r2SCAN on HSE06 geometries run on zinc-blende Si0.5Ge0.5 [F-43m], vanadium interstitial defect, an ordered alloy, charge 0, spin 1/2, about C3v symmetry, nucleus: Ge with 4 Si at 2.40 to 2.48 Å and 1 V at 2.78 Å, 2.78 Å from the atom with the most spin, mean of 3 alike (remark: the ground state is unsure) finished: net spin on the atom (in its Voronoi cell) = 0.040 electrons